{"compound": "cubic Sc6Cu23", "space_group": "Fm-3m", "system": "interstitial H atom", "method": "DFT-r2SCAN", "net spin moment change of the simulation cell after inserting one hydrogen atom [μB]": 0.00}
{"compound": "trigonal LiCu2NbS4", "space_group": "P31", "system": "Zr at the Nb position", "method": "r²SCAN, against HSE06's band edges", "E_A − E_V [eV]": 0.93, "ionisation energy of the defect's deepest level with respect to the closer band edge [eV]": 0.93, "acceptor-related emission peak energy [eV]": 1.81, "defect capture barrier E_b (classical) [eV]": 15.03}
{"compound": "orthorhombic PaVO5", "space_group": "Pma2", "method": "DFT-r2SCAN", "mass density [g/cc]": 6.37, "formation energy with respect to competing phases [meV atom⁻¹]": -30, "atomization energy per atom [eV atom⁻¹]": 6.77}
{"compound": "orthorhombic Cu23O12", "space_group": "P222", "system": "(010) surface plane", "method": "DFT-r2SCAN", "energy of adsorption of H2O (r²SCAN meta-GGA) [eV]": -0.50, "energy of adsorption of NH3 (r²SCAN meta-GGA) [eV]": -1.01, "r2SCAN adsorption energy difference (H2O minus NH3) [eV]": 0.51}